First-principles data

| crystal | symmetry | system | method | remark | hole mass (harmonic mean over directions) [m_e] |
|---|---|---|---|---|---|
| In2GaAlO6 (indium gallium aluminum oxide) | R3, No. 146 | under uniaxial strain of +2.25% in the [0001] direction | PBE | doubtful | 1.671 |